Computed values

ordered Ba$_{0.5}$Sr$_{0.5}$ZrO$_{3}$ (Cmcm), -1.6% biaxial strain parallel to (001); r2SCAN; volume: 14.1 Å³/atom
hexagonal close-packed Os, +0.75% biaxial strain parallel to (0001); PBEsol; density of states within about 0.2 eV of the Fermi level: 0.579 states/eV per atom; mean Fermi velocity: 7.877 10⁵ m/s; energy relative to the unstrained cell: 4.291 meV/atom; mean in-plane stress, positive in tension: 6.548 GPa
bismuth tantalum oxide BiTaO$_{4}$ (I4$_{1}$/amd), -3% uniaxial deformation along [001], cell otherwise fixed; PBEsol; energy relative to the unstrained cell: 12.08 meV/atom; uniaxial stress, positive in tension: -8.176 GPa
Fe3CoB4 (Pm), +2% uniaxial strain along [001]; PET-OMat-S (machine-learned potential); energy relative to the unstrained cell: 2.369 meV/atom; uniaxial stress, positive in tension: 4.819 GPa